Within RPBE, monoclinic ZnGa5ZrN7 (P2_1, no. 4) (remark: +2.20 eV on another face) is found to have an adsorption energy of C by RPBE of 3.27 eV.

The (11-20) face of hexagonal W2Co3Ge (P6_3/mmc, no. 194) (slab: large) was studied in RPBE, where its adsorption energy of C by RPBE equals 0.93 eV, its adsorption energy of O by RPBE equals -1.27 eV and its adsorption energy of C less that of O by RPBE equals 2.20 eV.

The (011) surface of Pd2SnGe (P21/m) was studied in RPBE, where its adsorption energy of C by RPBE equals 4.10 eV, its adsorption energy of CH3 by RPBE equals 0.50 eV and its adsorption energy of C less that of CH3 by RPBE equals 3.60 eV.

The (112) face of tetragonal Nb2HgZn5 (P4/mmm, no. 123) was studied in RPBE, where its adsorption energy of C by RPBE equals 1.81 eV.

The (112) face of tetragonal Mn2Co2Ni2SnGe (P-4m2, no. 115) was studied in RPBE (remark: relaxed again to a c axis 10% longer than its try's), where its adsorption energy of C by RPBE equals 1.99 eV, its adsorption energy of O by RPBE equals -0.16 eV and its adsorption energy of C less that of O by RPBE equals 2.15 eV.

Within RPBE, the (110) face of cubic MnCoNiSi (F-43m, no. 216) (slab: large) is found to have an adsorption energy of C by RPBE of 1.83 eV, an adsorption energy of O by RPBE of -0.24 eV and an adsorption energy of C less that of O by RPBE of 2.07 eV.

Within RPBE, rhombohedral Sc2Pd6B (R-3m, no. 166) (slab: large) is found to have an adsorption energy of C by RPBE of 3.80 eV, an adsorption energy of CH3 by RPBE of 1.08 eV and an adsorption energy of C less that of CH3 by RPBE of 2.72 eV.

The (201) face of tetragonal Mg3Pd2 (P4/mbm, no. 127) was studied in RPBE (remark: relaxed again to a c axis 7% longer than its try's), where its adsorption energy of C by RPBE equals 3.56 eV, its adsorption energy of CH3 by RPBE equals 0.84 eV and its adsorption energy of C less that of CH3 by RPBE equals 2.72 eV.